DFT results

Formula & System & Theory & Distance from As to N (the 3 nearest N) [Å] & Stretching force constant between As and N (the 3 nearest N) [eV/Å²] & Distance from As to N (the 4th nearest N) [Å] & Stretching force constant between As and N (the 4th nearest N) [eV/Å²] \\
\hline
zincblende BN & As$_{B}$, zero net charge & r²SCAN & 1.82 & 17.8 & 1.94 & 5.9 \\